At the r2SCAN+U level, BaW₂O₆ (C2/m) shows a ρ of 7.08 g/cm3 and an energy relative to the most stable decomposition products of 68 meV per atom.